First-principles data

r2SCAN+U gives Fe2MgO3 (space group #2) a crystal density of 5.11 g/cm3 and a decomposition energy ΔEd (compound minus competing phases) of 17 meV per atom.
r²SCAN gives N12Na3Ta8 (space group #12) a crystal density of 10.62 g/cm3, a decomposition energy ΔEd (compound minus competing phases) of 58 meV per atom, a cohesive energy of 6.57 eV per atom and a density of states at the Fermi level of 0.16 per eV per atom.
optB88-vdW predicts that InTe4Th5 (space group #51) has a crystal density of 10.24 g/cm3, a decomposition energy ΔEd (compound minus competing phases) of 37 meV per atom and a density of states at the Fermi level of 0.74 per eV per atom.
r2SCAN+rVV10 gives AsIrSe (space group #29) a crystal density of 10.89 g/cm3, a decomposition energy ΔEd (compound minus competing phases) of 12 meV per atom and a cohesive energy of 5.07 eV per atom. As measured, AsIrSe (pyrite-type derivative) has a density of 10.97 g/cm³ (298 K, X-ray density).
r²SCAN gives ε-Cu3Sb (space group Pmmn) a crystal density of 8.88 g/cm3, a cohesive energy of 3.46 eV per atom and a density of states at the Fermi level of 0.258 per eV per atom.
r²SCAN gives Al3CuNi (space group #164) a crystal density of 4.80 g/cm3, a decomposition energy ΔEd (compound minus competing phases) of 55 meV per atom, a cohesive energy of 4.27 eV per atom and a density of states at the Fermi level of 0.28 per eV per atom.
r²SCAN predicts that TiSiAs (space group P4/nmm) has a crystal density of 5.32 g/cm3, a decomposition energy ΔEd (compound minus competing phases) of 50 meV per atom, a cohesive energy of 4.73 eV per atom and a density of states at the Fermi level of 0.35 per eV per atom.
r²SCAN gives CsF4Gd (space group #11) a crystal density of 5.25 g/cm3, a decomposition energy ΔEd (compound minus competing phases) of 16 meV per atom and a cohesive energy of 5.29 eV per atom.